Computed values

Compound  System  Functional  Remark  Quadrupole coupling C_Q of ¹⁷O [MHz]
amorphous ternary oxide containing indium and gallium in a mole ratio of 1 to 5  O atom (bonded to 3 Ga; 2.97 Å from the defect) at an O vacancy (charge +2; the missing O was bonded to 1 In and 2 Ga; nearest metals Ga at 2.1 Å, In at 2.3 Å, Ga at 3.1 Å, Ga at 3.5 Å and In at 3.6 Å)  LAK on r2SCAN geometries  such values missed their lab check; a learned potential made the glass  5.96